DFT results

Task: estimate the G₀W₀@r2SCAN (with r2SCAN's spin-orbit coupling added) result for monoclinic Al2S5Zn2 in P21.
Answer: calculated lowest direct energy gap at the G0W0 level including spin–orbit interaction 4.82 eV and calculated G0W0+SOC direct–fundamental gap difference 0.00 eV